{"compound": "ZrTiTc5", "space_group": "I4mm, no. 107", "method": "a learned potential, harmonic, on a structure that the potential relaxed and DFT didn't", "wavenumber of the lowest-lying q = 0 optical phonon computed with an ML potential (negative for an unstable mode) [cm-1]": 95, "maximum phonon frequency at Γ from a machine-learned interatomic potential (no NAC) [cm-1]": 293, "lowest vibrational wavenumber among modes that double the unit cell (machine-learned force field, negative when imaginary) [cm-1]": -63, "most negative phonon frequency (MLIP, 0 if no imaginary modes) [cm-1]": -63, "maximum phonon frequency (machine-learning potential) [cm-1]": 312}
{"compound": "AlRhO3", "space_group": "R3c, no. 161", "system": "temperature: 300", "method": "Boltzmann equation in PET-MAD, on a structure that the potential relaxed and DFT didn't", "Tr(κL)/3 at 300 K (BTE, ML interatomic potential) [W m⁻¹ K⁻¹]": 36.38, "largest eigenvalue of the κl tensor at 300 K (MLIP + BTE) [W m⁻¹ K⁻¹]": 37.26, "lowest principal lattice thermal conductivity (LTC) at 300 K from a phonon BTE calculation with a machine learning potential (MLP) [W m⁻¹ K⁻¹]": 35.93, "highest-to-lowest directional ratio of lattice thermal conductivity κl at 300 K obtained by solving the BTE with a machine learning potential (MLP)": 1.04, "direction-averaged LTC in the isotopically pure limit at 300 K (MLP-based phonon BTE) [W m⁻¹ K⁻¹]": 36.40, "mean frequency-normalised phonon linewidth at 300 K from MLIP-based Boltzmann transport [%]": 0.6}
{"compound": "ordered Sr0.5Ca0.5TiO3", "space_group": "Cmcm, no. 63", "method": "r²SCAN with independent particles and HSE06's gap, at long wavelengths", "long-wavelength birefringence in the independent-particle approximation": 0.026, "n(0) (IPA)": 2.23}
{"compound": "KScI3", "space_group": "P63/mmc", "method": "r²SCAN+rVV10, from the Fermi surface", "mean plasma frequency [eV]": 1.80}
{"compound": "CaLaSb", "space_group": "I4/mmm", "method": "linear response in PBEsol", "λep": 0.24}
{"compound": "Ni2H3AsO6", "space_group": "Cm, no. 8", "method": "a learned potential, harmonic, on a structure that the potential relaxed and DFT didn't", "wavenumber of the lowest-lying q = 0 optical phonon computed with an ML potential (negative for an unstable mode) [cm-1]": 167, "maximum phonon frequency at Γ from a machine-learned interatomic potential (no NAC) [cm-1]": 2797, "lowest vibrational wavenumber among modes that double the unit cell (machine-learned force field, negative when imaginary) [cm-1]": 41, "most negative phonon frequency (MLIP, 0 if no imaginary modes) [cm-1]": 0, "maximum phonon frequency (machine-learning potential) [cm-1]": 3077, "mean phonon frequency ⟨ω⟩ (MLIP) [cm-1]": 725}
{"compound": "MgH2", "space_group": "Pbcn, no. 60", "method": "r²SCAN+rVV10", "magnetic moment [μ_B/atom]": 0.00}
{"compound": "LiCu3HfTe4", "space_group": "P-43m, no. 215", "method": "r²SCAN+rVV10", "crystallographic density Dx [g/cm³]": 6.43, "energy above the convex hull of competing phases [meV per atom]": 56, "cohesive energy [eV per atom]": 3.93}
{"compound": "YAuGe", "space_group": "P63mc", "method": "r2SCAN", "spin polarization of the current (negative for minority spin) [%]": 0.0, "minimum plasma energy ħω_p over all directions [eV]": 0.80, "ħω_p (largest principal component) [eV]": 1.36, "resistivity–mean free path product [10⁻¹⁶ Ω m²]": 138.5, "best-axis ρλ product [10⁻¹⁶ Ω m²]": 109.4, "product of bulk resistivity and mean free path along the least favourable axis [10⁻¹⁶ Ω m²]": 295.2}
{"compound": "Rb2LiSbCl6", "space_group": "Fm-3m, no. 225", "method": "r²SCAN+rVV10", "E_form [eV per atom]": -1.81}
{"compound": "NbWMoRe", "space_group": "F-43m, no. 216", "method": "rev-vdW-DF2", "cell volume per atom [Å3/atom]": 15.9}
{"compound": "Rb3Hg4Ge3F19", "space_group": "C2/m, no. 12", "method": "HSE06", "calculated energy band gap [eV]": 5.33}
{"compound": "tetragonal BiOBr", "space_group": "P4/nmm", "method": "HSE06", "E_form [eV per atom]": -1.11, "experimental value": "formation enthalpy = -297 kJ/mol"}
{"compound": "AcC6", "space_group": "P6/mmm, no. 191", "method": "PBEsol, quasi-harmonic to first order", "orientationally averaged linear TEC α at T = 300 K (GGA-PBEsol) [ppm/K]": 3.7, "average linear thermal expansion coefficient from 300 to 1000 K calculated with PBEsol [ppm/K]": 4.8, "GGA-PBEsol mean Grüneisen coefficient at 300 K": 0.93, "αV BT (300 K, PBEsol) [MPa/K]": 1.58}
{"compound": "ordered Ga0.25Al0.75N", "space_group": "P-3m1, no. 164", "method": "HSE06", "E_form [eV per atom]": -0.87}
{"compound": "FeTeSe", "space_group": "Pmn21, no. 31", "method": "HSE06", "calculated minimum vertical gap between the valence and conduction bands [eV]": 1.51}